Ca4Pd4ZnHg in C2/m
functional: PBEsol
enthalpy of formation: -0.67 eV per atom

PtIrW2 in I4/mmm, tetragonal
functional: vdW-DF-cx
computed bandgap energy: 0.00 eV